DFT results

With PBE+D3(BJ), we obtain for MgZnSiO4 [Imma, orthorhombic] a theoretical band gap of 3.2 eV. Calculations on Al3BN4 [P-43m, cubic] with GW (G0W0 from PBE) yield a theoretical band gap of 4.6 eV.